Simulation summary

Formula & Space group & Case & Method & Energy relative to the P4/mmm structure [meV/atom] \\
\hline
Ba2ZrTiO6 & P4/mmm & started as Pmm2 & rigid-ion Morse (force field) & 0.00 \\